InGa(BO3)2 (R-3)
functional: DD-r²SCANH with spin-orbit coupling
DD-r2SCANH minimum direct gap minus fundamental gap: 0.22 eV